Computed values

At the RPBE//rev-vdW-DF2 level, Al-terminated Al₃Ta(110) with an adlayer of CH₃C (1.4 nm² surface supercell) (remark: not checked against measurements; the surface itself rearranges; at best metastable in rev-vdW-DF2; lies above a mixture of thinner and denser layers in rev-vdW-DF2) shows a mean formation energy per adsorbate (9.3 per nm², against CH4(g) and H2(g)) of 3.54 eV. According to optB88-vdW//rev-vdW-DF2, an adlayer of atomic N on Ni(111) (0.85 nm² cell) (remark: not checked against measurements; lies above a mixture of thinner and denser layers in rev-vdW-DF2) has a mean formation energy per adsorbate (11.8 per nm², against N2(g)) of 0.28 eV and a mean formation energy per adsorbate (17.7 per nm², against N2(g)) of 1.27 eV. According to r2SCAN+rVV10//rev-vdW-DF2, Si-terminated TaSi₂(101̄2) with an adlayer of OH (1.53 nm² surface supercell) (remark: not checked against measurements; the surface itself rearranges; may be far too high, as forms that rebuild the surface were set aside) has a mean formation energy per adsorbate (13.8 per nm², against H2O(g) and H2(g)) of -1.12 eV and a mean formation energy per adsorbate (17.7 per nm², against H2O(g) and H2(g)) of -1.02 eV. At the optB88-vdW//rev-vdW-DF2 level, an adlayer of atomic N on Si-terminated tetragonal WSi2(112) (1.24 nm² cell) (remark: not checked against measurements) shows a mean formation energy per adsorbate (0.8 per nm², against N2(g)) of -1.01 eV and a mean formation energy per adsorbate (2.4 per nm², against N2(g)) of -1.10 eV.